DFT results

- gas-phase dissociative electron attachment e⁻ + PH2(SiMe3) → PH(SiMe3)⁻ + H: PBE0-D3(BJ)//ωB97X-D3(BJ) (remark: not checked against measurements) thermochemical threshold E_th(0 K) 1.79 eV
- gas-phase dissociative electron attachment e⁻ + HfCpBr3 → HfBr3 + Cp⁻: ωB97M-V//ωB97X-D3(BJ) (remark: not checked against measurements) thermochemical threshold E_th(0 K) 2.80 eV
- the gas-phase dissociative electron attachment e⁻ + GeH(NH2)2 → GeH(NH2) + NH2⁻: PBE0-D3(BJ)//ωB97X-D3(BJ) (remark: not checked against measurements) thermochemical threshold E_th(0 K) 1.35 eV
- gas-phase dissociative ionization e⁻ + AlMe2(OSiMe3) → AlMe(OSiMe3)⁺ (rearranged) + CH3 + 2 e⁻: B2GP-PLYP-D3(BJ)//ωB97X-D3(BJ) (remark: not checked against measurements) thermochemical threshold E_th(0 K) 9.66 eV
- gas-phase dissociative electron attachment e⁻ + SiI(OMe)3 → SiI(OMe)2 + OCH3⁻: PBE0-D3(BJ)//ωB97X-D3(BJ) (remark: not checked against measurements) thermochemical threshold E_th(0 K) 3.42 eV
- gas-phase electron-impact dissociative ionization GaCl2(NH3) + e⁻ → Cl⁺ + GaCl(NH3) + 2e⁻: PBE0-D3(BJ)//ωB97X-D3(BJ) (remark: not checked against measurements) thermochemical threshold E_th(0 K) 15.60 eV
- gas-phase dissociative ionization e⁻ + Mo(allyl)(CO) → Mo(allyl)⁺ + CO + 2 e⁻: r²SCAN-D4//ωB97X-D3(BJ) (remark: not checked against measurements; a ground state's spin is unsure) thermochemical threshold E_th(0 K) 7.93 eV
- gas-phase dissociative electron attachment e⁻ + BMe2(NEt2) → BMe2 + NEt2⁻: r²SCAN-D4//ωB97X-D3(BJ) (remark: not checked against measurements) thermochemical threshold E_th(0 K) 4.25 eV
- electron-impact dissociative attachment of HfF4(CO) gas forming HfF3(CO) and F⁻: ωB97M-V//ωB97X-D3(BJ) (remark: not checked against measurements) thermochemical threshold E_th(0 K) 3.30 eV
- reaction WH2Cl2(g) + e⁻ → WH2Cl⁺(g) + Cl(g) + 2e⁻: CCSD(T)//ωB97X-D3(BJ) (remark: not checked against measurements) thermochemical threshold E_th(0 K) 12.83 eV
- gas-phase dissociative electron attachment e⁻ + Si(OH)3(OEt) → Si(OH)3⁻ + OEt: ωB97M-V//ωB97X-D3(BJ) (remark: not checked against measurements; a structure keeps a stray imaginary mode) thermochemical threshold E_th(0 K) 3.87 eV
- the gas-phase dissociative electron attachment e⁻ + CH3CHF → CH3CH + F⁻, parent molecule: 1-fluoroethyl radical: CCSD(T)//ωB97X-D3(BJ) (remark: not checked against measurements; a ground state's spin is unsure) thermochemical threshold E_th(0 K) 1.81 eV
- gas-phase ion-pair formation e⁻ + SnMe(CF3) → SnMe⁺ + CF3⁻ + e⁻: CCSD(T)//ωB97X-D3(BJ) (remark: not checked against measurements) thermochemical threshold E_th(0 K) 7.52 eV
- gas-phase dissociative electron attachment e⁻ + YCl3(NHMe2) → YCl2(NHMe2)⁻ + Cl: B2GP-PLYP-D3(BJ)//ωB97X-D3(BJ) (remark: not checked against measurements) thermochemical threshold E_th(0 K) 5.07 eV
- FeCl2(CO)3⁻ + CO channel of dissociative attachment to FeCl2(CO)4 in the gas phase: B2GP-PLYP-D3(BJ)//ωB97X-D3(BJ) (remark: not checked against measurements; spin-contaminated) thermochemical threshold E_th(0 K) -1.94 eV
- the gas-phase dissociative electron attachment e⁻ + SiF2(OH)2 → SiF2(OH)⁻ + OH: B2GP-PLYP-D3(BJ)//ωB97X-D3(BJ) (remark: not checked against measurements) thermochemical threshold E_th(0 K) 3.92 eV
- gas-phase dissociative ionization e⁻ + Bi(OtBu)3 → Bi(OtBu)2 + OtBu⁺ (rearranged) + 2 e⁻: PBE0-D3(BJ)//ωB97X-D3(BJ) (remark: not checked against measurements) thermochemical threshold E_th(0 K) 8.61 eV
- gas-phase dissociative electron attachment e⁻ + PH(tBu) → PH + tBu⁻: CCSD(T)//ωB97X-D3(BJ) (remark: not checked against measurements) thermochemical threshold E_th(0 K) 2.61 eV
- gas-phase dissociative electron attachment e⁻ + SnMe(OH) → Sn(OH) + CH3⁻: PBE0-D3(BJ)//ωB97X-D3(BJ) (remark: not checked against measurements) thermochemical threshold E_th(0 K) 2.48 eV
- gas-phase dissociative ionization e⁻ + SnMe3(Me-amd) → SnMe3 + Me-amd⁺ (rearranged) + 2 e⁻, Me-amd: N,N'-dimethylacetamidinato: PBE0-D3(BJ)//ωB97X-D3(BJ) (remark: not checked against measurements) thermochemical threshold E_th(0 K) 11.19 eV
- gas-phase dissociative ionization e⁻ + BiPh3 → BiPh2⁺ + Ph + 2 e⁻: B2GP-PLYP-D3(BJ)//ωB97X-D3(BJ) (remark: not checked against measurements) thermochemical threshold E_th(0 K) 9.39 eV
- gas-phase ion-pair formation e⁻ + SH(NEt2) → S(NEt2)⁺ + H⁻ + e⁻: r²SCAN-D4//ωB97X-D3(BJ) (remark: not checked against measurements) thermochemical threshold E_th(0 K) 9.55 eV
- the gas-phase dissociative ionization e⁻ + ZnEt(NHMe) → ZnEt⁺ + NHMe + 2 e⁻: CCSD(T)//ωB97X-D3(BJ) (remark: not checked against measurements) thermochemical threshold E_th(0 K) 10.32 eV
- PF3⁻ formation from Ru(CO)4(PF3) by gas-phase DEA with loss of neutral Ru(CO)4: r²SCAN-D4//ωB97X-D3(BJ) (remark: not checked against measurements) thermochemical threshold E_th(0 K) 1.67 eV
- the gas-phase ion-pair formation e⁻ + TaOCl2 → TaCl2⁺ + O⁻ + e⁻: CCSD(T)//ωB97X-D3(BJ) (remark: not checked against measurements) thermochemical threshold E_th(0 K) 14.57 eV
- gas-phase dissociative electron attachment e⁻ + i-C3F7I → CF3CICF3 + F⁻, parent molecule: heptafluoro-2-iodopropane: PBE0-D3(BJ)//ωB97X-D3(BJ) (remark: not checked against measurements) thermochemical threshold E_th(0 K) 1.03 eV
- the gas-phase dissociative electron attachment e⁻ + SeBr3 → SeBr2 + Br⁻: ωB97M-V//ωB97X-D3(BJ) (remark: not checked against measurements) thermochemical threshold E_th(0 K) -2.69 eV
- the gas-phase ion-pair formation e⁻ + SbCl → Sb⁺ + Cl⁻ + e⁻: B2GP-PLYP-D3(BJ)//ωB97X-D3(BJ) (remark: not checked against measurements; an atom's spin-orbit lowering may be too small) thermochemical threshold E_th(0 K) 8.18 eV
- gas-phase dissociative ionization e⁻ + RhMeCl → RhCl⁺ + CH3 + 2 e⁻: r²SCAN-D4//ωB97X-D3(BJ) (remark: not checked against measurements) thermochemical threshold E_th(0 K) 10.99 eV
- gas-phase dissociative ionization e⁻ + ZrF3(NMe2) → ZrF2(NMe2)⁺ + F + 2 e⁻: r²SCAN-D4//ωB97X-D3(BJ) (remark: not checked against measurements) thermochemical threshold E_th(0 K) 13.27 eV
- gas-phase electron-impact dissociative ionization RhF2 + e⁻ → F⁺ + RhF + 2e⁻: PBE0-D3(BJ)//ωB97X-D3(BJ) (remark: not checked against measurements) thermochemical threshold E_th(0 K) 21.83 eV
- gas-phase electron-impact dissociative ionization SiOBr2 + e⁻ → Br⁺ + SiOBr + 2e⁻: B2GP-PLYP-D3(BJ)//ωB97X-D3(BJ) (remark: not checked against measurements) thermochemical threshold E_th(0 K) 15.17 eV